DFT results

PET-OMat-S (machine-learned potential) gives Ta4MoWC2N4 (Cm, monoclinic) a bulk modulus B of 348 GPa. LAK gives Li2SiGeO5 (Cc, monoclinic) (remark: doubtful: it includes the strain energy of another functional's geometry) an alloy formation enthalpy from the Ccc2 parent compounds Li2Si2O5 and Li2Ge2O5 of 5.814 meV atom⁻¹. DFT-PBE gives Ba2SrTi3O9 (P3m1) a cell volume per atom of 13 Å³ per atom. r2SCAN+D3(BJ) gives In5GaTe3Se3 (Cm, monoclinic) an average spacing between neighboring layers of 8.681 Å. MS2 gives Mo2S2SeTe (P3m1, trigonal) a computed largest gap near EF of 0.347 eV and a computed electronic gap between occupied and empty levels of 0.347 eV. DFT-HSE06 predicts that Sn4S7Se (R3m, rhombohedral) has a computed largest gap near EF of 1.763 eV and a computed electronic gap between occupied and empty levels of 1.763 eV. HSE06@PBE predicts that Nb3SbO10 (Cm, monoclinic) has a computed band gap Eg of 4.3 eV. GFN1-xTB (tight binding) gives Sn5GeSi2 (I-42m, tetragonal) a maximum zone-centre vibrational frequency of the computational cell of 342.3 1/cm and an alloy formation enthalpy from the P-4m2 parent compounds Ge3Si and Sn3Si of -95.89 meV atom⁻¹. PET-OMAD-S (machine-learned potential) predicts that a neutral vacant Se site (next to 3 Ta) in TaMoSe4 (P-6m2, hexagonal) (24-atom cell, chemical potentials of the pure elements) (remark: doubtful: it includes the strain energy of another functional's geometry) has a defect formation energy of 2.8 eV. DFT-PBEsol predicts that Ta-site Mo in Ba2RuTaO6 (Fm-3m, cubic) (site fraction 1/4) has a lattice parameter a of 8.031 Å, a mean dopant-site bond length (CN = 6) of 1.968 Å and an atomic volume change ΔΩ/Ω0 of -0.646 %. DFT-PBEsol predicts that a (111)-oriented beta-Co surface (4.0 Å thick film) has a surface energy of 2.4 J/m2. As measured, Co (Fm-3m) has a mean surface energy of 2.282 J/m² (high temperature, near melting point). PBE+D3(BJ) gives Se-site Sb (site 3 of 4) in WMoSe2Te2 (Pm, monoclinic) (x_Sb = 12.5%) a lattice parameter a of 6.130 Å, a lattice constant b of 3.389 Å, a length of lattice vector c of 12.99 Å, a mean dopant-site bond length (CN = 3) of 2.762 Å and an atomic volume change ΔΩ/Ω0 of -0.846 %.